First-principles data

Task: estimate the LDA result for a neutral missing Ta atom (next to 4 Mo and 4 Ta) in Ta<sub>3</sub>Mo (space group Fm-3m) (in the tantalum-rich limit, using a cell of 32 atoms) (remark: doubtful: it includes the strain energy of another functional's geometry).
Answer: formation enthalpy 4.3 eV

Task: estimate the WC result for a (10-10) slab of CaMgAl (space group P-62m) (slab thickness = 13.5 Å).
Answer: work function φ 2.4 eV

Q: What does PBEsol+DMFT give for Mn substituting for Pt in PtZn<sub>3</sub> (space group Pm-3m) (1 out of 8)?
A: The max. long-lived d moment (PM state) is 2.914 μB and the instantaneous d-shell moment (maximum over sites) is 3.134 μB.

Q: What does PBEsol give for a (100) slab of EuTiO<sub>3</sub>Cl (space group C2/m) (slab thickness = 9.3 Å)?
A: The mean nearest-neighbour distance is 2.063 angstrom, the vertical distance between the film's topmost and bottommost nuclei is 8.648 angstrom and the shortest nearest-neighbor distance is 1.779 angstrom.

Task: estimate the HISS result for a (11-20) slab of K<sub>2</sub>Na<sub>2</sub>HgAs<sub>2</sub> (space group R-3m) (slab thickness = 10.6 Å).
Answer: theoretical min. direct gap 1.360 eV

Task: estimate the optB86b-vdW result for Ag substituting for Pd (site 1 of 7) in Pd<sub>14</sub>ZnAs (space group Amm2) (1 out of 28) (remark: doubtful: it includes the strain energy of another functional's geometry).
Answer: ΔE<sub>sub</sub> -0.2 eV

Task: estimate the HSE06 result for P substituting for As in In<sub>3</sub>Al<sub>2</sub>AsSb<sub>4</sub> (space group I-4m2) (1 out of 5).
Answer: theoretical widest DOS gap near the Fermi level E<sub>F</sub> 0.661 eV and theoretical occupied-unoccupied gap 0.661 eV

Q: What does PBEsol give for a (11-20) slab of NiCu<sub>3</sub>Al<sub>3</sub> (space group R3m) (slab thickness = 4.0 Å)?
A: The γ<sub>surf</sub> is 1.7 J m⁻².

Q: What does PBEsol give for a neutral Ga-on-Al antisite (next to 2 P and 2 Sb) in Ga<sub>3</sub>Al<sub>2</sub>P<sub>4</sub>Sb (space group Imm2) (50-atom host supercell, chemical potentials taken from the elemental phases)?
A: The formation enthalpy is 0.2 eV.

Task: estimate the OFR2 result for a neutral Mg vacancy (next to 1 Ga, 10 Mg and 1 Zn) in Mg14ZnGa (space group P-6m2) (48-atom cell) (remark: doubtful).
Answer: DOS near E<sub>F</sub> (about ±0.4 eV) 0.358 states/eV per atom

Q: What does r2SCAN give for Ca<sub>2</sub>AuGe<sub>2</sub> (space group C2/m)?
A: The average volume per atom is 23 Å³ per atom.

Q: What does PBEsol give for Mn<sub>4</sub>Fe<sub>2</sub>Pd<sub>2</sub>CoNi<sub>3</sub> (space group I4mm)?
A: The formation energy from the elements is 0.0 eV/atom.

Task: estimate the MACE-MPA-0 (machine-learned potential) result for ZrTa3Al2C2 (space group P3m1).
Answer: minimum optical phonon frequency ω<sub>min</sub> at the Γ point (imaginary modes negative) 58.37 cm⁻¹

Task: estimate the r2SCAN result for Ba<sub>2</sub>GeO<sub>2</sub>S<sub>2</sub> (space group P2<sub>1</sub>/m).
Answer: electron effective mass 0.61 mₑ

Q: What does HSE06 give for BaMgPb (space group P4/nmm)?
A: The DOS near E<sub>F</sub> (about ±0.4 eV) is 0.127 states/eV per atom.

Q: What does optB88-vdW give for a (010) slab of Ge<sub>3</sub>SiC (space group Cm) (slab thickness = 3.7 Å)?
A: The VBM depth below vacuum is 5.0 eV.